Simulation summary

## Y2Rh3PtIn2 in P3m1
DFT-r2SCAN results
EFG V$_{zz}$ (Pt): -8.58 ×10²¹ V/m²
EFG asymmetry parameter η at the Pt site: 0.00

## ZnH2Se2O8 in P21/c, at 300 K
DFT-r2SCAN results
κ$_{L}$ along a in a single 100 nm grain: 1.6 W/(m K)
κ$_{L}$ ∥ c (within one 100 nm grain): 1.1 W/(m K)

## YCuS2 in P212121
r2SCAN with spin–orbit coupling results
remark: The undoped crystal's own electrons and holes change the coefficient by 10 μV/K or more up to 10¹⁸ per cm³ at 900 K, and the second set's often at heavier doping and lower temperature too. Those values hang on the gap, and on giving electrons and holes the same relaxation time. r2SCAN usually makes a gap too narrow. HSE06 gives these bands a gap of 2.10 eV
thermoelectric power of the undoped crystal parallel to the a axis at 600 K: -806 μV/K
b-axis Seebeck coefficient α$_{b}$ (undoped, T = 600 K): -113 μV/K
thermopower S (undoped, c direction, 600 K): -634 μV/K

## GaN(0001) with a NiSi overlayer
DFT-r2SCAN results
areal energy density of the interface: 1.67 J/m²

## CrRhIr in I4mm
DFT-r2SCAN results
paramagnetic Curie–Weiss temperature: -922 K

## MnPtSnO$_{6}$ in P4$_{2}$nm, T = 300 K
r2SCAN+U results
a-axis lattice thermal conductivity: 19 W/(m K)
lattice thermal conductivity along the b axis: 19 W/(m K)
lattice thermal conductivity along [001]: 24 W/(m K)

## Rb$_{2}$LiAlBi$_{2}$ in Ibam
r2SCAN with spin–orbit coupling results
remark: The undoped crystal's own electrons and holes change the coefficient by 10 μV/K or more up to 10¹⁸ per cm³ at 600 K and up to 10¹⁹ at 900 K, and the second set's often at heavier doping and lower temperature too. Those values hang on the gap, and on giving electrons and holes the same relaxation time. r2SCAN usually makes a gap too narrow. HSE06 gives these bands a gap of 0.55 eV
thermoelectric power of the undoped crystal parallel to the a axis at 600 K: 55 μV/K
thermoelectric power of the undoped crystal parallel to the a axis at 900 K: 77 μV/K
thermopower S (undoped, c direction, 600 K): -38 μV/K

## Mg$_{2}$PtZn in Cmcm
DFT-r2SCAN results
energy of the lowest plasmon mode: 12.47 eV

## Ta$_{10}$W in C2/m
DFT-r2SCAN results
energy of the lowest plasmon mode: 20.39 eV

## Sr$_{2}$IrPtN in P4/mmm, 193Ir Mössbauer effect
DFT-r2SCAN results
Ir quadrupole splitting: -9.73 mm/s
EFG V$_{zz}$ (Ir): -63.1 ×10²¹ V/m²
EFG asymmetry parameter η at the Ir site: 0.00

## rhombohedral Bi$_{2}$Te$_{3}$ in R-3m, electrons in the conduction band
HSE06 with spin–orbit coupling results
Seebeck coefficient S at T = 900 K and doping concentration 1e+18 cm⁻³: 4 μV/K

## TiNi$_{2}$Ir in P4/mmm
DFT-r2SCAN results
spin-wave stiffness coefficient: 1080 meV Å²
A$_{exch}$: 5.5 pJ/m